Calculated properties

| crystal | symmetry | case | method | remark | result |
|---|---|---|---|---|---|
| LaAg5In2 | No. 12 | - | r2SCAN | - | density ρ 8.84 g/cc; E_compound − E_competing phases 19 meV atom⁻¹; cohesive energy per atom 3.12 eV/atom; total density of states (TDOS) at EF 0.44 per eV per atom |
| pyrochlore manganese pyroantimonate | - | - | r²SCAN+U | - | net magnetisation per magnetic atom with non-collinear spins allowed 0.00 Bohr magnetons |
| AgZn2InS4 | No. 121 | - | r2SCAN | - | heat of formation -0.76 eV/atom |
| Ag2TiNbS4 | Pc | - | r²SCAN+rVV10 | - | mean atomic volume 18.8 Å3/atom |
| Sc2GaN3 | No. 160 | - | r2SCAN | - | density ρ 4.79 g/cc; E_compound − E_competing phases 158 meV atom⁻¹; cohesive energy per atom 5.72 eV/atom |
| NbSiO4 | No. 1 | - | r2SCAN | - | density ρ 3.74 g/cc; E_compound − E_competing phases 38 meV atom⁻¹; cohesive energy per atom 6.61 eV/atom; total density of states (TDOS) at EF 0.06 per eV per atom |
| La2MgPtSe5 | P21/c | - | r2SCAN | - | density ρ 6.36 g/cc; E_compound − E_competing phases 54 meV atom⁻¹; cohesive energy per atom 4.76 eV/atom |
| ScIn5O4 | No. 10 | - | r2SCAN | - | mean atomic volume 18.3 Å3/atom |
| MoMn4Fe3(111) surface | No. 69 | - | r2SCAN | - | specific surface energy 2.10 J/m² |
| BaCl2 | I41/amd | - | DD-RSH-CAM with spin-orbit coupling | - | calculated band gap Eg 9.39 eV |
| ScMg2Si2 | No. 194 | - | r2SCAN | - | mean atomic volume 21.0 Å3/atom |
| BiMoS3 | No. 143 | non-spin-polarized | r²SCAN+rVV10 | - | density ρ 5.69 g/cc; cohesive energy per atom 4.24 eV/atom; total density of states (TDOS) at EF 0.095 per eV per atom |
| CrIr2O7 | No. 65 | - | r²SCAN+rVV10 | the magnetic order is undecided | net magnetization 0.10 μ_B/atom |
| Mg2Ge3O8 | No. 12 | - | r2SCAN | - | mean atomic volume 10.3 Å3/atom |
| Sc3Ni8Zn3Al2(111) surface | No. 221 | non-spin-polarized | r2SCAN | - | specific surface energy 1.85 J/m² |
| CrZr2AsSe4 | R-3m | - | r²SCAN+rVV10 | - | heat of formation -1.11 eV/atom |